crystal, space group, method, calculated band gap E_g [eV], experimental value
ZnInSnN3, C222, HSE06 with spin-orbit coupling, 0.89, -
half-Heusler RhHfAs, F-43m, HSE06, 0.99, -
SrSn2As2, R-3m, PBE, 0.00, -
Fe3ZnO6, P1, r2SCAN+U, 0.21, -
Li3Fe2SnO6, P-1, r2SCAN+U, 1.23, -
Co3MnN, Pm-3m, r²SCAN, 0.00, -
HfRb2O3, Cmcm, HSE06, 5.16, -
NaScSi2O6, C2/c, an optimally tuned hybrid, 8.94, -
lanthanum tantalum oxynitride, Ima2, HSE06, 2.14, "LaTaON2 (perovskite): optical gap 2.0 eV (powder, from absorption onset wavelength, diffuse reflectance)"
Th3NbIn2Sn3, P63/mcm, r²SCAN, 0.00, -
Cs3SbF6, I4, r2SCAN+rVV10, 4.67, -
vanadium(III) fluoride, R-3c, r2SCAN+U+rVV10, 0.89, -